Simulation summary

Pd6NiIn5(001) surface (space group Immm, no. 71) (19.4 Å thick film) was studied in r2SCAN, where its mean nearest-neighbour distance equals 2.724 Å, its z_max − z_min of the slab's atomic positions equals 17.95 Å and its minimum interatomic distance equals 2.661 Å. Within r2SCAN, Y2TeS(11-20) surface (space group P63/mmc, no. 194) (6.0 Å thick film) is found to have a mean nearest-neighbour distance of 2.738 Å, a z_max − z_min of the slab's atomic positions of 4.677 Å and a minimum interatomic distance of 2.605 Å. LaSnSe(100) surface (space group P4/nmm, no. 129) (12.5 Å thick film) was studied in r2SCAN, where its mean nearest-neighbour distance equals 2.926 Å, its z_max − z_min of the slab's atomic positions equals 10.85 Å and its minimum interatomic distance equals 2.823 Å. A sheet of MoO2Cl2 (space group Pmc21) (1 layer) was studied in r2SCAN+rVV10, where its mean nearest-neighbour distance equals 1.949 Å, its geometric thickness (center to center of the outermost atoms) equals 4.472 Å, its a equals 3.928 Å and its unit-cell parameter b equals 7.718 Å. Within PBEsol, a (100) film of NbNiAs (about 9 Å thick, with Ge for the outermost As) is found to have a mean nearest-neighbour distance of 2.415 Å, a geometric thickness (center to center of the outermost atoms) of 8.982 Å and a distance from a substituted site to the nearest host atom in the film of 2.274 Å. Within r2SCAN, Y3PS2(11-20) surface (space group P-3m1, no. 164) (7.8 Å thick film) is found to have a mean nearest-neighbour distance of 2.715 Å, a z_max − z_min of the slab's atomic positions of 6.194 Å and a minimum interatomic distance of 2.661 Å. monoclinic NiTi(100) surface (5.6 Å thick film) was studied in PBEsol, where its mean nearest-neighbour distance equals 2.436 Å, its z_max − z_min of the slab's atomic positions equals 4.442 Å and its minimum interatomic distance equals 2.426 Å. Within HSE06, Ba2CdB2O6(100) surface (space group C2/m, no. 12) (4.2 Å thick film) is found to have a mean nearest-neighbour distance of 1.695 Å, a z_max − z_min of the slab's atomic positions of 3.861 Å and a minimum interatomic distance of 1.356 Å. YSc2N3(100) surface (space group P4/nmm, no. 129) (8.2 Å thick film) was studied in r2SCAN, where its mean nearest-neighbour distance equals 2.179 Å, its z_max − z_min of the slab's atomic positions equals 6.665 Å and its minimum interatomic distance equals 2.047 Å. Within PBEsol, Ce2Fe2O3S2(100) surface (space group I4/mmm, no. 139) (7.8 Å thick film) is found to have a mean nearest-neighbour distance of 2.171 Å, a z_max − z_min of the slab's atomic positions of 6.014 Å and a minimum interatomic distance of 1.920 Å. KGaSe2(001) surface (space group C2/c, no. 15) (16.1 Å thick film) was studied in HSE06, where its mean nearest-neighbour distance equals 2.616 Å, its z_max − z_min of the slab's atomic positions equals 14.77 Å and its minimum interatomic distance equals 2.244 Å. TiRu2Pt2Al3(110) surface (space group P4mm, no. 99) (4.4 Å thick film) was studied in r2SCAN, where its mean nearest-neighbour distance equals 2.523 Å, its z_max − z_min of the slab's atomic positions equals 2.247 Å and its minimum interatomic distance equals 2.437 Å. Within r2SCAN, LaPdAuSn2(010) surface (space group P21/m, no. 11) (6.9 Å thick film) is found to have a mean nearest-neighbour distance of 2.783 Å, a z_max − z_min of the slab's atomic positions of 5.190 Å and a minimum interatomic distance of 2.596 Å. Au8Cu(001) surface (space group I4/mmm, no. 139) (7.9 Å thick film) was studied in r2SCAN, where its mean nearest-neighbour distance equals 2.781 Å, its z_max − z_min of the slab's atomic positions equals 5.957 Å and its minimum interatomic distance equals 2.659 Å. BaCoSi(100) surface (space group P4/nmm, no. 129) (3.9 Å thick film) was studied in r2SCAN, where its mean nearest-neighbour distance equals 2.335 Å, its z_max − z_min of the slab's atomic positions equals 3.000 Å and its minimum interatomic distance equals 2.119 Å. The (100) surface of Pb4SnSe5 (space group C2/m) (18.6 Å film) was studied in HSE06, where its mean nearest-neighbour distance equals 2.900 Å, its z_max − z_min of the slab's atomic positions equals 17.38 Å and its minimum interatomic distance equals 2.678 Å. RbTlAu2I4(001) surface (space group I222, no. 23) (13.0 Å thick film) was studied in HSE06, where its mean nearest-neighbour distance equals 2.837 Å, its z_max − z_min of the slab's atomic positions equals 12.77 Å and its minimum interatomic distance equals 2.576 Å. A (110) surface slab of Hf3RhCu2 (≈9-Å-thick layer, film plane {110} in the underlying cubic frame, outermost Cu exchanged for Ni) was studied in PBEsol, where its mean nearest-neighbour distance equals 2.613 Å, its geometric thickness (center to center of the outermost atoms) equals 6.989 Å and its distance from a substituted site to the nearest host atom in the film equals 2.516 Å. LuMn2Ge2(100) surface (space group I4/mmm, no. 139) (5.8 Å thick film) was studied in PBEsol, where its mean nearest-neighbour distance equals 2.476 Å, its z_max − z_min of the slab's atomic positions equals 4.025 Å and its minimum interatomic distance equals 2.335 Å. Within r2SCAN, ScIn2N3(11-20) surface (space group P3m1, no. 156) (3.5 Å thick film) is found to have a mean nearest-neighbour distance of 2.007 Å, a z_max − z_min of the slab's atomic positions of 2.105 Å and a minimum interatomic distance of 1.955 Å. A (101) surface slab of Sc3CuAl2 (≈12-Å-thick layer, film plane {310} in the underlying cubic frame, outermost Al exchanged for Ga) was studied in PBEsol, where its mean nearest-neighbour distance equals 2.739 Å, its geometric thickness (center to center of the outermost atoms) equals 11.17 Å and its distance from a substituted site to the nearest host atom in the film equals 2.742 Å. Within r2SCAN, the (010) surface of NbW (space group Amm2) (9.6 Å film) is found to have a mean nearest-neighbour distance of 2.627 Å, a z_max − z_min of the slab's atomic positions of 8.187 Å and a minimum interatomic distance of 2.459 Å. A (101) surface slab of Ti5Sb3 (~7 Å thick, outermost Ti replaced by Hf) was studied in PBEsol, where its mean nearest-neighbour distance equals 2.731 Å, its geometric thickness (center to center of the outermost atoms) equals 5.927 Å and its distance from a substituted site to the nearest host atom in the film equals 2.839 Å. Ti2Cu3Al(100) surface (space group Cmmm, no. 65) (4.1 Å thick film) was studied in PBEsol, where its mean nearest-neighbour distance equals 2.525 Å, its z_max − z_min of the slab's atomic positions equals 2.566 Å and its minimum interatomic distance equals 2.500 Å. Within r2SCAN, SnPtO4(100) surface (space group Cmmm, no. 65) (13.1 Å thick film) is found to have a mean nearest-neighbour distance of 1.987 Å, a z_max − z_min of the slab's atomic positions of 12.41 Å and a minimum interatomic distance of 1.941 Å. ferrous sulphate(100) surface (space group Pmn21, no. 31) (11.9 Å thick film) was studied in HSE06 (remark: not the ground state), where its mean nearest-neighbour distance equals 1.563 Å, its z_max − z_min of the slab's atomic positions equals 11.22 Å and its minimum interatomic distance equals 1.446 Å. A (010) surface slab of copper germanium telluride (~13 Å thick, outermost Te replaced by Se) was studied in PBEsol, where its mean nearest-neighbour distance equals 2.438 Å, its geometric thickness (center to center of the outermost atoms) equals 10.09 Å and its distance from a substituted site to the nearest host atom in the film equals 2.337 Å. A sheet of In2TeSe (space group Cm) (1 layer) was studied in HSE06+D3, where its mean nearest-neighbour distance equals 2.716 Å, its geometric thickness (center to center of the outermost atoms) equals 3.535 Å, its a equals 4.185 Å and its unit-cell parameter b equals 11.18 Å. Within r2SCAN, the (100) surface of Zr4IrGa (space group I422) (9.9 Å film) is found to have a mean nearest-neighbour distance of 2.718 Å, a z_max − z_min of the slab's atomic positions of 8.198 Å and a minimum interatomic distance of 2.572 Å. The (110) surface of MgPd5Ag4 (space group P4/mmm) (6.7 Å film) was studied in r2SCAN (remark: doubtful: the cells may differ in a second way, such as a distortion that only some of them made, so their differences needn't come from the stated change), where its mean nearest-neighbour distance equals 2.699 Å, its z_max − z_min of the slab's atomic positions equals 4.658 Å and its minimum interatomic distance equals 2.582 Å. ScHfRhCo(110) surface (space group F-43m, no. 216) (6.7 Å thick film) was studied in r2SCAN, where its mean nearest-neighbour distance equals 2.682 Å, its z_max − z_min of the slab's atomic positions equals 4.730 Å and its minimum interatomic distance equals 2.606 Å. A (100) surface slab of Rh2CoSe6 (about 9 Å thick, orientation given in the ordered crystal's axes, with sulfur in place of the outermost selenium) was studied in PBEsol, where its mean nearest-neighbour distance equals 2.367 Å, its geometric thickness (center to center of the outermost atoms) equals 7.266 Å and its distance from a substituted site to the nearest host atom in the film equals 2.336 Å.